Calculated properties

| formula | case | functional | remark | ¹⁷O quadrupolar coupling constant C_Q [MHz] | EFG tensor asymmetry |
|---|---|---|---|---|---|
| a-InGaZnO4 cooled at a rate of 270 × 10¹² K/s | O atom (bonded to 3 In and 1 Zn; 3.00 Å from the defect) at an O vacancy (charge +2; the missing O was bonded to 1 In, 1 Ga and 1 Zn; nearest metals Zn at 2.1 Å, In at 2.5 Å, Ga at 3.0 Å, Ga at 3.1 Å and Ga at 3.5 Å) | DFT-r2SCAN | such values missed their lab check; a learned potential made the glass | 2.07 | 0.65 |